Calculated properties

According to r2SCAN meta-GGA, a random alloy of Ta0.75Hf0.25B2 (P6/mmm) has a ΔH_f of -0.8 eV per atom.

According to r2SCAN meta-GGA, a random alloy of Ni0.746Pt0.254 (Fm-3m) has a ΔH_f of 0.0 eV per atom.

At the r2SCAN+rVV10 level, Ba(NH3)2Br2 (R-3m) shows a ΔH_f of -1.0 eV per atom.

At the r2SCAN meta-GGA level, InS (Pnnm) shows a ΔH_f of -0.7 eV per atom. In the lab, InS (Pnnm) shows a formation enthalpy of -32 kcal/mol (298 K).